Calculated properties

formula & symmetry & case & functional & remark & calculated band-gap energy [eV] & experiment \\
\hline
LaTe₃Zr & C2/m & - & HSE & - & 0.0 & - \\
IrLaZn & Pnma & (100) surface plane, film thickness 10.6 Å & r2SCAN+SOC & - & 0.0 & - \\
AgAlCd₂S₄ & Ama2 & - & PBE0 & - & 2.6 & - \\
PbBrI & Pnma & (110) surface, 10.0 Å film & HSE & - & 3.5 & - \\
AlF₃H₂O₂Pb & P1̄ & - & HSE12+SOC & - & 5.9 & - \\
Hf₅MnRh₄ & P4/mmm & (110) surface plane, film thickness 9.0 Å & HSEsol & - & 0.0 & - \\
NbS₈W₃ & Pm & nanosheet, 1L nanosheet & HSE06+D3(BJ) & - & 0.0 & - \\
AgGaInLa & F4̄3m & (110) surface plane, film thickness 5.0 Å & GGA-PBEsol & doubtful: the gap is so narrow that the bands may be crossed or inverted & 0.0 & - \\
Ag₃Ga₃Mg & - & slab cut parallel to the (101̄1) plane, thickness: approx. 13 Å, indexing: ordered cell, substitution: Cu for outermost Ag & HSE & - & 0.0 & - \\
AgGaSr₂ & Amm2 & - & HISS & - & 0.0 & - \\
Ba4Li3AgHf2S10 & P1 & - & PBE0 & - & 2.4 & - \\
AgGa2AsSe2 & I-4m2 & - & HSE & - & 0.9 & - \\
Ga4BP4Sb & R3m & (11-20) surface, 5.7 Å film & GGA-PBEsol & - & 0.0 & - \\
IrMgSc₂ & Fm3̄m & (110) surface plane, film thickness 11.7 Å & PBEsol+SOC & - & 0.0 & - \\
BCs₃P₂ & C2/c & (110) surface plane, film thickness 19.8 Å & HSE & - & 1.8 & - \\
AuHgS & C2/m & - & r²SCAN & - & 1.0 & - \\
Cs₃I₅Rb₂ & C2/m & (100) surface plane, film thickness 15.3 Å & HSE & - & 3.8 & - \\
CuMg₃Sr & P2₁/m & - & HISS & - & 0.0 & - \\
In₂Te & C2/m & (100) surface plane, film thickness 12.9 Å & r²SCAN & - & 0.0 & - \\
Rh3Sn4 & - & (100) film, about 12 Å thick, with Co for the outermost Rh & HISS & - & 0.0 & - \\
CaSnZn & - & slab cut parallel to the (001) plane, slab thickness of about 8 Å, surface indexed in the ordered cell & r²SCAN & - & 0.0 & - \\
Ag₂PdSc₃ & P4/mmm & (101) surface plane, film thickness 9.5 Å & vdW-DF-C09 & - & 0.0 & - \\
PS₂SeZn & C2/m & - & LDA & - & 1.5 & - \\
AlHf₂MgNi₄ & P3̄m1 & - & GGA-PBEsol & - & 0.0 & - \\
Nb4Pt & C2/m & (001) surface, 8.2 Å film & GGA-PBEsol & - & 0.0 & - \\
Bi₂PtSe & R3̄m & (112̄0) surface plane, film thickness 5.9 Å & TM & - & 0.0 & - \\
Ag2CuInS4 & I-4 & (100) surface, 5.6 Å film & HSEsol & - & 1.7 & - \\
strontium pyroniobate & C2/m & - & HSE & - & 5.7 & Sr2Nb2O7 ((110) layered perovskite, Cmc21): band gap 4.1 eV \\
Al₂HfPd₄Ti & P6̄m2 & - & r²SCAN & - & 0.0 & - \\
Cd₂Li₃Rb₃S₆Zn & F222 & - & GW (G0W0 from HSE06) & - & 3.9 & - \\
IrRhAl4 & - & (010) film, about 7 Å thick (on the ordered crystal's own axes), with Pt for the outermost Al & HISS & - & 0.0 & - \\
GaGeNb₄ & P4/mcc & (101) surface plane, film thickness 4.0 Å & HSE & - & 0.0 & - \\